First-principles data

| Compound | Symmetry | Method | Result |
|---|---|---|---|
| ordered In0.5Ga0.5Sn | No. 123 | r²SCAN | nearest neighbours (Ga–Sn) 3.06 Å; nearest neighbours (In–Sn) 3.35 Å |
| Hf3CAs | No. 63 | r²SCAN | nearest neighbours (Hf–C) 2.26 Å; nearest neighbours (Hf–As) 2.70 Å |
| NaCoGaF6 | No. 163 | r²SCAN+U | nearest neighbours (Ga–F) 1.90 Å; nearest neighbours (Co–F) 2.05 Å; nearest neighbours (Na–F) 2.31 Å |
| Mg2HfPt | F-43m | r²SCAN | nearest neighbours (Mg–Hf) 2.84 Å; nearest neighbours (Mg–Mg) 2.84 Å; nearest neighbours (Mg–Pt) 2.84 Å |
| La12Ru6Sn | Im-3 | r²SCAN | nearest neighbours (La–Ru) 2.63 Å; nearest neighbours (La–Sn) 3.79 Å |
| ErCo2Si2 | No. 139 | r²SCAN | nearest neighbours (Co–Si) 2.25 Å; nearest neighbours (Er–Si) 2.98 Å |
| ScPtIn4 | No. 63 | r²SCAN | nearest neighbours (Pt–In) 2.72 Å; nearest neighbours (In–In) 2.89 Å; nearest neighbours (Sc–Pt) 2.95 Å |
| Sc2ZrNi4Si4 | No. 71 | r²SCAN | nearest neighbours (Ni–Si) 2.34 Å; nearest neighbours (Sc–Si) 2.73 Å; nearest neighbours (Zr–Si) 2.74 Å |
| MnAuSb2 | No. 6 | r²SCAN | nearest neighbours (Au–Sb) 2.85 Å; nearest neighbours (Mn–Sb) 2.86 Å |
| Gd2Pt4ZnSi3 | P-4m2 | r²SCAN | nearest neighbours (Pt–Si) 2.35 Å; nearest neighbours (Pt–Zn) 2.49 Å; nearest neighbours (Gd–Pt) 3.17 Å |
| Mg5NiPd2In2 | P4/mbm | r²SCAN | nearest neighbours (Mg–Ni) 2.64 Å; nearest neighbours (Mg–Pd) 2.64 Å; nearest neighbours (Pd–In) 2.84 Å |
| Ba2Mg4GaGe3 | No. 115 | r²SCAN | nearest neighbours (Mg–Ge) 2.71 Å; nearest neighbours (Mg–Ga) 2.77 Å; nearest neighbours (Ba–Ge) 3.56 Å |
| C12H10Cu3N36O2 | No. 2 | r²SCAN+rVV10 | nearest neighbours (O–H) 0.97 Å; nearest neighbours (N–H) 1.02 Å; nearest neighbours (N–N) 1.30 Å; nearest neighbours (C–N) 1.32 Å; nearest neighbours (Cu–N) 1.92 Å |
| Bi2AuPuO8 | No. 2 | r²SCAN | nearest neighbours (Pu–O) 1.85 Å; nearest neighbours (Au–O) 2.00 Å; nearest neighbours (Bi–O) 2.17 Å |
| Sr5Bi3O12 | No. 2 | r²SCAN | nearest neighbours (Bi–O) 2.04 Å; nearest neighbours (Sr–O) 2.39 Å |
| CaTiW(PO4)3 | No. 9 | r²SCAN+U | nearest neighbours (P–O) 1.51 Å; nearest neighbours (Ti–O) 1.98 Å; nearest neighbours (W–O) 1.98 Å; nearest neighbours (Ca–O) 2.35 Å |
| TaNb2W | No. 216 | r²SCAN | nearest neighbours (Nb–Nb) 2.82 Å; nearest neighbours (Ta–Nb) 2.82 Å; nearest neighbours (Ta–W) 2.82 Å |
| antimonous sulfate | No. 14 | r²SCAN | nearest neighbours (S–O) 1.45 Å; nearest neighbours (Sb–O) 2.02 Å |
| La5Mg2Mn3O15 | No. 2 | r²SCAN+U | nearest neighbours (Mn–O) 1.90 Å; nearest neighbours (Mg–O) 2.03 Å; nearest neighbours (La–O) 2.42 Å |
| Mn3NiPd12 | No. 123 | r²SCAN | nearest neighbours (Ni–Pd) 2.70 Å; nearest neighbours (Pd–Pd) 2.70 Å; nearest neighbours (Mn–Pd) 2.74 Å |
| K2MnZr2S6 | No. 12 | r²SCAN+rVV10 | nearest neighbours (Zr–S) 2.57 Å; nearest neighbours (Mn–S) 2.61 Å; nearest neighbours (K–S) 3.13 Å |
| BaIn2As | P4mm | r²SCAN+rVV10 | nearest neighbours (In–As) 2.97 Å; nearest neighbours (Ba–As) 3.37 Å |
| Pb5Ga2Cl12 | No. 12 | r²SCAN+rVV10 | nearest neighbours (Ga–Cl) 2.69 Å; nearest neighbours (Pb–Cl) 2.82 Å |
| PuSn2F8 | No. 12 | r²SCAN+rVV10 | nearest neighbours (Sn–F) 2.15 Å; nearest neighbours (Pu–F) 2.22 Å |